DFT results

tetragonal ZrRb2Br6 (I4/m, tetragonal), neutral Br vacancy (5-fold site), 36-atom supercell, referenced to the pure elements | DFT (r2SCAN) | formation energy: 3.37 eV
hexagonal Al6MnSi2 (P-62m, hexagonal), (10-10) facet, 5.9 Å thin film | PBEsol+SOC | density of states within about 0.2 eV of the Fermi energy: 0.401 states/eV per atom | largest local magnetic moment (spin contribution): 1.157 μ_B | maximum on-site orbital magnetic moment (absolute value): 0.007 μ_B
hexagonal Sc3O (P6322, hexagonal), (11-20) facet, 5.6 Å thin film | DFT (r2SCAN) | density of states within about 0.2 eV of the Fermi energy: 1.161 states/eV per atom
rhombohedral GeSi5 (R32, rhombohedral) | DFT (r2SCAN) | volume per atom: 20.5 Å³/atom
monoclinic SnZrS3Se (Cm, monoclinic) | DFT (r2SCAN) | density of states within about 0.4 eV of the Fermi energy: 0.119 states/eV per atom
AlInSe3, neutral Se vacancy (next to 3 Al) in a sheet, periodic cell with 45 atoms | r2SCAN+rVV10 | calculated largest energy gap near the Fermi level: 0.698 eV | calculated energy gap between occupied and unoccupied states: 0.698 eV
hexagonal ordered HfAs0.5P0.5 (P63/mmc, hexagonal) | DFT (PBEsol) | E_form: -1.27 eV per atom
rhombohedral ordered Mg0.25Cd0.5Hg0.25Te (R3m, rhombohedral) | PET-OMat-S (machine-learned potential) | E_form: -0.49 eV per atom
trigonal Al4InTi3N8 (P3m1, trigonal) | DFT (PBEsol) | total magnetic moment per atom: 0.16 Bohr magnetons per atom
monoclinic W3Si5C8 (Pm, monoclinic), neutral C vacancy (site 6 of 8), 64-atom supercell, referenced to the pure elements | hybrid DFT (HSE06) (remark: doubtful: it includes the strain energy of another functional's geometry) | formation energy: 1.86 eV
orthorhombic ZrSc2N3 (Immm, orthorhombic), (001) facet, 19.1 Å thin film | DFT (PBEsol) | density of states within about 0.2 eV of the Fermi energy: 0.219 states/eV per atom
orthorhombic W2K4OCl10 (Fmmm, orthorhombic), substitutional S on the Cl site (3-fold site), 1 out of 20 | HSEsol (remark: doubtful: the cells may differ in a second way, such as a distortion that only some of them made, so their differences needn't come from the stated change) | density of states within about 0.4 eV of the Fermi energy: 0.257 states/eV per atom
monoclinic Pd4La3Ca3 (C2, monoclinic), substitutional Li on the Pd site (site 1 of 3), 1 out of 12 | DFT (PBEsol) | density of states within about 0.4 eV of the Fermi energy: 0.800 states/eV per atom
rhombohedral BiTaNa2O6 (R3, rhombohedral) | DFT (LDA) (remark: doubtful: it includes the strain energy of another functional's geometry) | E_form: -2.17 eV per atom
MgAl2GeO6 (C2/c), (010) surface, 10.2 Å film | DFT (r2SCAN) | CBM depth below vacuum: 3.54 eV
orthorhombic VTiO4 (P212121, orthorhombic) | hybrid DFT (HSE06) (remark: doubtful: it includes the strain energy of another functional's geometry) | E_form: -2.89 eV per atom
monoclinic SnHfS2Te2 (P2/m, monoclinic), ultrathin sheet, 1-layer | rev-vdW-DF2 (remark: doubtful) | work function φ: 5.62 eV
rhombohedral ordered In0.25Ga0.75P0.5As0.5 (R3m, rhombohedral), substitutional Sb on the As site (site 1 of 4), 1 out of 12 | hybrid DFT (HSE06) | calculated largest energy gap near the Fermi level: 1.003 eV | calculated energy gap between occupied and unoccupied states: 1.003 eV
monoclinic TiSrF5 (C2/c, monoclinic) | r2SCAN+rVV10 | largest local magnetic moment (spin contribution): 0.757 μ_B
Y3RhGa3Si2 (P-62m), (10-10) surface, 17.7 Å film | r2SCAN-L | calculated band gap: 0.00 eV
tetragonal Zn4AgBa5 (P4/mmm, tetragonal), (101) facet, 11.8 Å thin film | hybrid DFT (HSE06) (remark: doubtful: it includes the strain energy of another functional's geometry) | surface energy per unit area: 0.54 J/m2
tetragonal PtRh2 (I4/mmm, tetragonal), (100) facet, 5.4 Å thin film | DFT (r2SCAN) | average nearest-neighbor distance: 2.575 Å | separation of the film's two opposite outermost atomic planes: 3.887 Å | minimum nearest-neighbour distance: 2.552 Å
orthorhombic Nb2AgCuCs4S8 (F222, orthorhombic) | DFT (PBEsol) | electron effective mass m*: 3.84 m_e
monoclinic LaCa5N4 (C2/m, monoclinic), (100) facet, 15.2 Å thin film | v2-sregTM | work function φ: 3.18 eV
monoclinic AlGa2B2As5 (Cm, monoclinic), (010) facet, 5.6 Å thin film | DFT (PBEsol) | surface energy per unit area: 0.83 J/m2
orthorhombic NbCuK2S4 (Fddd, orthorhombic), (100) facet, 6.9 Å thin film | DFT (r2SCAN) | work function φ: 3.81 eV
monoclinic HfIn2Cl2Br4 (C2/m, monoclinic), (001) facet, 11.9 Å thin film | vdW-DF-cx | CBM depth below vacuum: 3.69 eV
orthorhombic Al2LuLaO6 (Imm2, orthorhombic), neutral Lu-on-La antisite, 40-atom supercell, referenced to the pure elements | DFT (r2SCAN) | formation energy: 0.37 eV
orthorhombic In6Zr5Y (Immm, orthorhombic) | optPBE-vdW | density of states within about 0.4 eV of the Fermi energy: 0.747 states/eV per atom
trigonal Zn2LaBaSi2 (P-3m1, trigonal), substitutional Rb on the Ba site, 25% Rb doping | DFT (r2SCAN) | lattice parameter along the a axis: 4.269 Å | unit-cell edge length c: 9.416 Å | ⟨d⟩ from the doped site to its 12 NNs: 3.597 Å | atomic volume change ΔΩ/Ω0: 0.681 %
orthorhombic AuPd9Mg4P4 (Cmmm, orthorhombic), intermediate pair | hybrid DFT (HSE06) (remark: doubtful: it includes the strain energy of another functional's geometry) | pair binding energy (negative = bound): 0.004 eV
cubic Co6NbTi (Fm-3m, cubic), substitutional vanadium on the Ti site, 1 out of 4 | DFT (r2SCAN) | substitution energy: 0.42 eV